Simulation summary

Crystal, Space group, Case, Method, Remark, Result
ZrTi2Cu, P4/mmm, -, PBEsol+SOC, -, N(E) within ~0.2 eV of E_F 1.054 states/eV per atom; average Fermi velocity 2.027 10⁵ m/s
HfV2S3Se3, #156, -, rev-vdW-DF2, -, N(E) within ~0.2 eV of E_F 0.450 states/eV per atom; spin polarization near E_F 69.84 %; largest atomic spin magnetic moment 1.131 μ_B
MgIr2Sn2, #164, -0.75% biaxial strain in the (11-20) plane, GGA-PBEsol, -, N(E) within ~0.2 eV of E_F 0.405 states/eV per atom; E_strain 1.649 meV atom⁻¹; ⟨σ_∥⟩ (tension positive) -1.885 GPa
ZnCuGaAl, #67, -, r2SCAN+SOC, -, N(E) within ~0.2 eV of E_F 0.301 states/eV per atom
Ca2N2S, C2/c, "+1.6% uniaxial strain along [010], other dimensions held", GGA-PBEsol, -, N(E) within ~0.2 eV of E_F 0.509 states/eV per atom; E_strain 1.133 meV atom⁻¹; uniaxial stress (tension positive) 1.305 GPa
AuGaSn, #216, -, GGA-PBEsol, -, N(E) within ~0.2 eV of E_F 0.339 states/eV per atom; average Fermi velocity 10.62 10⁵ m/s; G_H 13.01 GPa; isotropic Young's modulus in the Voigt–Reuss–Hill (VRH) scheme 37.04 GPa; elastic modulus C11 99.09 GPa; elastic modulus C12 71.75 GPa
NbCu2Zn3, #123, -, HSE12s, -, N(E) within ~0.2 eV of E_F 0.283 states/eV per atom
AgF2 (argentic fluoride), #14, +1% biaxial strain in the (001) plane, HSE, -, N(E) within ~0.2 eV of E_F 0.401 states/eV per atom; E_strain 0.279 meV atom⁻¹; ⟨σ_∥⟩ (tension positive) 0.242 GPa
RuAl, P2/m, on the lattice of AgAl, r2SCAN+SOC, -, N(E) within ~0.2 eV of E_F 0.933 states/eV per atom
ZrRuNiGa, F-43m, -, HSE, -, N(E) within ~0.2 eV of E_F 0.590 states/eV per atom; average Fermi velocity 4.462 10⁵ m/s; elastic modulus C11 148.6 GPa; elastic modulus C12 204.8 GPa; elastic modulus C44 82.32 GPa
V3Al, #123, -0.8% biaxial strain in the (100) plane, GGA-PBEsol, -, N(E) within ~0.2 eV of E_F 0.736 states/eV per atom; average Fermi velocity 2.792 10⁵ m/s; E_strain 1.476 meV atom⁻¹; ⟨σ_∥⟩ (tension positive) -2.204 GPa
Nb4Mn, I4/m, -, HISS, -, N(E) within ~0.2 eV of E_F 0.734 states/eV per atom
Au2Ni3Sn2, #166, -, r²SCAN, -, N(E) within ~0.2 eV of E_F 0.444 states/eV per atom
HfAgNiCu, #47, -, r²SCAN, -, N(E) within ~0.2 eV of E_F 0.564 states/eV per atom; average Fermi velocity 4.783 10⁵ m/s
InGaBi2, P-4m2, on the lattice of InGaSb2, GGA-PBEsol, -, N(E) within ~0.2 eV of E_F 0.079 states/eV per atom
Rb2AuF5, #123, on the lattice of Rb2CuF5, r²SCAN, -, N(E) within ~0.2 eV of E_F 0.619 states/eV per atom
NbWSe2Te2, #156, -, MS-PBEl, -, N(E) within ~0.2 eV of E_F 0.530 states/eV per atom
Sr2Au3Ge, #166, "+1.5% biaxial strain in the (0001) plane, other dimensions held", SCAN, -, N(E) within ~0.2 eV of E_F 0.376 states/eV per atom
1T-TaS2, P-3m1, "+3.6% uniaxial strain along [11-20], other dimensions held", rVV10, -, N(E) within ~0.2 eV of E_F 0.598 states/eV per atom; average Fermi velocity 4.636 10⁵ m/s; E_strain 11.69 meV atom⁻¹; uniaxial stress (tension positive) 4.968 GPa
BaAuInGe2, I-4m2, -, GGA-PBEsol, -, N(E) within ~0.2 eV of E_F 0.253 states/eV per atom; unscreened plasma energy averaged over polarisation directions 3.472 eV; Drude ħω_p (ab-plane component) 3.615 eV; unscreened plasma frequency along c 3.167 eV; orientation-averaged ρλ product 33.27 10⁻¹⁶ Ω m²; ρ_0λ within the basal plane 30.76 10⁻¹⁶ Ω m²
ErMnCo4, F-43m, -, OFR2, -, N(E) within ~0.2 eV of E_F 1.080 states/eV per atom; spin polarization near E_F -78.19 %; largest atomic spin magnetic moment 3.742 μ_B
VHfCN, P4/nmm, -, HSE, -, N(E) within ~0.2 eV of E_F 0.288 states/eV per atom
MnCo2Ga3, #123, "-3.6% biaxial strain in the (110) plane, other dimensions held", LDA, -, N(E) within ~0.2 eV of E_F 0.450 states/eV per atom; spin polarization near E_F -10.46 %; largest atomic spin magnetic moment 2.142 μ_B
cubic perovskite BaMoO3, Pm-3m, "+1% uniaxial strain along [001], other dimensions held", r²SCAN, -, N(E) within ~0.2 eV of E_F 0.389 states/eV per atom; E_strain 1.000 meV atom⁻¹; uniaxial stress (tension positive) 2.570 GPa
TiV, #11, -, GGA-PBEsol, -, N(E) within ~0.2 eV of E_F 1.641 states/eV per atom; average Fermi velocity 2.205 10⁵ m/s; unscreened plasma energy averaged over polarisation directions 4.629 eV; orientation-averaged ρλ product 6.680 10⁻¹⁶ Ω m²
MoP (molybdenum monophosphide), #63, -, HSE, -, N(E) within ~0.2 eV of E_F 0.431 states/eV per atom; average Fermi velocity 6.213 10⁵ m/s
TaNi6Sn, P4/mmm, -, MS0, -, N(E) within ~0.2 eV of E_F 0.568 states/eV per atom
PdSi2, #58, -, LDA, -, N(E) within ~0.2 eV of E_F 0.316 states/eV per atom
MgHf3N, #221, -, HSE, -, N(E) within ~0.2 eV of E_F 0.428 states/eV per atom
VPbO2, #166, -1% uniaxial strain along [11-20], GGA-PBEsol, -, N(E) within ~0.2 eV of E_F 0.929 states/eV per atom; average Fermi velocity 2.249 10⁵ m/s; spin polarization near E_F 89.51 %; largest atomic spin magnetic moment 1.479 μ_B; E_strain -0.575 meV atom⁻¹; uniaxial stress (tension positive) -0.193 GPa
YbHgSn, #186, -1% biaxial strain in the (0001) plane, optB86b-vdW, doubtful, N(E) within ~0.2 eV of E_F 0.172 states/eV per atom
HfW5Ga2, #115, -, r²SCAN, doubtful, N(E) within ~0.2 eV of E_F 0.367 states/eV per atom